According to vdW-DF2, Hf substituting for Ti (site 1 of 2) in TiAl3 [I4/mmm] (12.5% Hf) has a density of states within about 0.4 eV of the Fermi energy of 0.398 states/eV per atom. According to optB88-vdW, V2Ir3Al [#123] has a density of states within about 0.4 eV of the Fermi energy of 0.781 states/eV per atom. According to HSE06, Ti2WSi2 [P4/mbm] has a density of states within about 0.4 eV of the Fermi energy of 0.322 states/eV per atom. According to r2SCAN+SOC, Sn4GeSi7 [Cm] has a density of states within about 0.4 eV of the Fermi energy of 0.060 states/eV per atom. According to LDA, a silver-on-gold substitution in ZrPd9Au2 [#123] (substituted fraction x = 1/4) has a density of states within about 0.4 eV of the Fermi energy of 0.862 states/eV per atom. According to PBEsol, Mo4Cr3 [#139] has a density of states within about 0.4 eV of the Fermi energy of 0.824 states/eV per atom. According to v2-sregTM, AuSnBi [#216] has a density of states within about 0.4 eV of the Fermi energy of 0.401 states/eV per atom. At the PBEsol level, Sc4IrCu2In [C2/m] shows a density of states within about 0.4 eV of the Fermi energy of 0.651 states/eV per atom. According to r2SCAN, Zr2Ta3C5 [#166] has a density of states within about 0.4 eV of the Fermi energy of 0.264 states/eV per atom. According to LDA, LaNbSi3 [#194] has a density of states within about 0.4 eV of the Fermi energy of 0.439 states/eV per atom. At the LDA level, a lithium-on-gold substitution in CaY2Au2CuIn3 [#8] (substituted fraction x = 1/6) shows a density of states within about 0.4 eV of the Fermi energy of 0.512 states/eV per atom. According to PBEsol, a tantalum-on-yttrium substitution (next to 2 Cu, 3 S and 1 Se) in Y4CuSeS2 [#10] (substituted fraction x = 1/16) has a density of states within about 0.4 eV of the Fermi energy of 0.509 states/eV per atom. According to HISS, Sc3MnAl3Si2 [#157] (remark: not the ground state) has a density of states within about 0.4 eV of the Fermi energy of 0.359 states/eV per atom, a degree of spin polarisation around EF of -9.99 % and a largest local magnetic moment (spin contribution) of 3.632 μ_B. According to HSE06, Mg2Ta2Ir3 [#166] has a density of states within about 0.4 eV of the Fermi energy of 0.276 states/eV per atom. According to PBEsol, an arsenic-on-niobium substitution (site 1 of 2) in NbSe2 [#194] (substituted fraction x = 1/12) has a density of states within about 0.4 eV of the Fermi energy of 0.615 states/eV per atom. According to HSE06, a gold-on-iron substitution in L12-ordered Fe3Pt (substituted fraction x = 1/24) (remark: doubtful: the cells may differ in a second way, such as a distortion that only some of them made, so their differences needn't come from the stated change) has a density of states within about 0.4 eV of the Fermi energy of 0.351 states/eV per atom, a degree of spin polarisation around EF of -48.13 %, a total magnetic moment per cell of 75.01 μ_B and a largest local magnetic moment (spin contribution) of 3.423 μ_B. According to WC, RhCo3Al4 [#123] has a density of states within about 0.4 eV of the Fermi energy of 0.457 states/eV per atom. At the PBEsol level, Ti5Ta2Nb [#42] shows a density of states within about 0.4 eV of the Fermi energy of 1.425 states/eV per atom. At the r2SCAN+SOC level, a tungsten-on-lanthanum substitution in LaCuO3 [#167] (substituted fraction x = 1/8) shows a density of states within about 0.4 eV of the Fermi energy of 0.270 states/eV per atom. At the HSE06 level, a carbon-on-nitrogen substitution in Zr4BN2 [#63] (substituted fraction x = 1/12) shows a density of states within about 0.4 eV of the Fermi energy of 0.319 states/eV per atom. According to HSE06, neutral interstitial boron in ordered LaZn2Sn0.5Ge1.5 [#115] (30-atom simulation cell) has a density of states within about 0.4 eV of the Fermi energy of 0.231 states/eV per atom. At the OFR2 level, Y2NiGe2 [C2/m] shows a density of states within about 0.4 eV of the Fermi energy of 0.635 states/eV per atom. According to PBEsol, a neutral missing oxygen atom (next to 1 Hf, 1 Nb and 1 Ti) in HfNbTi2O8 [#21] (36-atom simulation cell) has a density of states within about 0.4 eV of the Fermi energy of 0.531 states/eV per atom, a degree of spin polarisation around EF of 13.99 %, a total magnetic moment per cell of 1.135 μ_B and a largest local magnetic moment (spin contribution) of 0.138 μ_B. According to PBEsol, neutral antisite rhodium on the silicon sublattice (3-fold site) in LaRhSi2 [#11] (32-atom simulation cell) has a density of states within about 0.4 eV of the Fermi energy of 0.525 states/eV per atom. According to r2SCAN+SOC, a cadmium-on-gallium substitution in Ba2Au6ZnGa [#166] (substituted fraction x = 1/4) has a density of states within about 0.4 eV of the Fermi energy of 0.398 states/eV per atom. At the OFR2 level, a neutral Cu vacancy in Mg2ScCu [P4mm] (32-atom cell) shows a density of states within about 0.4 eV of the Fermi energy of 0.662 states/eV per atom. According to HSE06, a neutral Ti vacancy in Sr2Ti2O5 [P4/mmm] (36-atom cell) has a density of states within about 0.4 eV of the Fermi energy of 0.216 states/eV per atom. According to PBEsol, Fe7Al [#139] has a density of states within about 0.4 eV of the Fermi energy of 1.000 states/eV per atom, a degree of spin polarisation around EF of 13.33 % and a largest local magnetic moment (spin contribution) of 2.270 μ_B. According to optPBE-vdW, Ti3VPd8 [#12] has a density of states within about 0.4 eV of the Fermi energy of 0.743 states/eV per atom, a degree of spin polarisation around EF of 4.88 % and a largest local magnetic moment (spin contribution) of 1.104 μ_B. According to MS1, Ir2Pt [#63] has a density of states within about 0.4 eV of the Fermi energy of 1.147 states/eV per atom. At the r2SCAN level, a platinum-on-iridium substitution in Mg3ZrIr4 [#123] (substituted fraction x = 1/16) shows a density of states within about 0.4 eV of the Fermi energy of 0.328 states/eV per atom. At the PBEsol level, ordered K0.5Rb0.5PtF6 [#166] shows a density of states within about 0.4 eV of the Fermi energy of 0.937 states/eV per atom and a mixing enthalpy with respect to R-3m RbPtF6 and R-3m KPtF6 of 0.528 meV/atom.